DFT results

formula & symmetry & system & method & remark & result \\
\hline
Ga$_{3}$Re(100) & No. 136 & 12.9 Å thick layer & BEEF-vdW & - & D(E) averaged from about 0.2 eV below to about 0.2 eV above E$_{F}$ 0.513 states/eV per atom \\
InCuPtMg(110) & No. 216 & 11.2 Å thick layer & r2SCAN+SOC & - & D(E) averaged from about 0.2 eV below to about 0.2 eV above E$_{F}$ 0.328 states/eV per atom \\
Cu$_{4}$Ag$_{2}$Ni(11$\bar{2}$0) & No. 160 & 5.3 Å thick layer & HSEsol & - & D(E) averaged from about 0.2 eV below to about 0.2 eV above E$_{F}$ 0.271 states/eV per atom; spin polarization P close to the Fermi level -1.19 %; largest on-site spin moment 1.026 μ_B \\
YbNiAl & P-62m & (10-10) surface, 17.1 Å film & BEEF-vdW & doubtful & D(E) averaged from about 0.2 eV below to about 0.2 eV above E$_{F}$ 0.553 states/eV per atom \\
Zn$_{5}$AgSc$_{4}$(110) & No. 123 & 4.6 Å thick layer & HSE06 & - & D(E) averaged from about 0.2 eV below to about 0.2 eV above E$_{F}$ 0.721 states/eV per atom \\
RhW(100) & No. 51 & 6.6 Å thick layer & PBEsol & - & D(E) averaged from about 0.2 eV below to about 0.2 eV above E$_{F}$ 0.962 states/eV per atom \\
Al$_{6}$Rh$_{5}$Ru(001) & No. 71 & 12.6 Å thick layer & HSE06 & - & D(E) averaged from about 0.2 eV below to about 0.2 eV above E$_{F}$ 0.245 states/eV per atom \\
Y4Ag2InGa & R-3m & (11-20) surface, 7.7 Å film & HSE06 & - & D(E) averaged from about 0.2 eV below to about 0.2 eV above E$_{F}$ 0.552 states/eV per atom \\
NiNbHfSi$_{2}$ & No. 12 & - & OFR2 & - & D(E) averaged from about 0.2 eV below to about 0.2 eV above E$_{F}$ 0.510 states/eV per atom \\
IrNiSi & P4/nmm & (001) surface, 11.9 Å film & TM & doubtful: the cell isn't fully relaxed & D(E) averaged from about 0.2 eV below to about 0.2 eV above E$_{F}$ 0.874 states/eV per atom \\
MoW$_{2}$ZrN$_{2}$(110) & No. 99 & 6.4 Å thick layer & HSE06 & - & D(E) averaged from about 0.2 eV below to about 0.2 eV above E$_{F}$ 0.490 states/eV per atom \\
CuPd$_{2}$ & No. 139 & - & MGGAC & - & D(E) averaged from about 0.2 eV below to about 0.2 eV above E$_{F}$ 1.018 states/eV per atom; average v$_{F}$ 3.459 10⁵ m/s \\
YPdGa2 & Cmcm & - & r2SCAN+D3(BJ) & - & D(E) averaged from about 0.2 eV below to about 0.2 eV above E$_{F}$ 0.381 states/eV per atom \\
InPd$_{2}$Ti$_{2}$(100) & No. 127 & 11.0 Å thick layer & PBEsol & - & D(E) averaged from about 0.2 eV below to about 0.2 eV above E$_{F}$ 1.241 states/eV per atom \\
PdSrP & No. 187 & - & HSE06 & - & D(E) averaged from about 0.2 eV below to about 0.2 eV above E$_{F}$ 0.310 states/eV per atom; average v$_{F}$ 8.232 10⁵ m/s \\
CuPd$_{2}$Mg$_{6}$(11$\bar{2}$0) & No. 164 & 9.1 Å thick layer & HSE06 & doubtful & D(E) averaged from about 0.2 eV below to about 0.2 eV above E$_{F}$ 0.324 states/eV per atom \\
In$_{8}$CuAgNi$_{2}$(110) & No. 89 & 4.6 Å thick layer & HISS & doubtful & D(E) averaged from about 0.2 eV below to about 0.2 eV above E$_{F}$ 0.440 states/eV per atom \\
AlIr$_{2}$ZrCa & No. 119 & - & LDA & - & D(E) averaged from about 0.2 eV below to about 0.2 eV above E$_{F}$ 0.504 states/eV per atom \\
Fe$_{4}$MnV$_{5}$ & No. 123 & - & r2SCAN & doubtful & D(E) averaged from about 0.2 eV below to about 0.2 eV above E$_{F}$ 0.690 states/eV per atom; spin polarization P close to the Fermi level 29.40 %; largest on-site spin moment 2.903 μ_B \\
PdHfSi & No. 189 & - & HISS & - & D(E) averaged from about 0.2 eV below to about 0.2 eV above E$_{F}$ 0.261 states/eV per atom \\
PdLaGeN(100) & No. 129 & 7.9 Å thick layer & HSE06 & - & D(E) averaged from about 0.2 eV below to about 0.2 eV above E$_{F}$ 0.358 states/eV per atom \\
InAu$_{2}$Gd(110) & No. 225 & 4.9 Å thick layer & r2SCAN & - & D(E) averaged from about 0.2 eV below to about 0.2 eV above E$_{F}$ 0.566 states/eV per atom; largest on-site spin moment 6.837 μ_B \\
CuZr$_{8}$(100) & No. 139 & 18.9 Å thick layer & HSE06 & - & D(E) averaged from about 0.2 eV below to about 0.2 eV above E$_{F}$ 0.857 states/eV per atom \\
Hf4GeC2P & P-6m2 & (11-20) surface, 8.3 Å film & PBEsol & - & D(E) averaged from about 0.2 eV below to about 0.2 eV above E$_{F}$ 0.356 states/eV per atom \\